Calculated properties

1. Cu4CaP2 (space group R-3m): r2SCAN a 3.994 Å, c lattice constant 22.37 Å